Calculated properties

| crystal | space group | functional | enthalpy of formation [eV atom⁻¹] |
|---|---|---|---|
| Sc3In3AlGaN8 | P2/m | r2SCAN meta-GGA | -0.90 |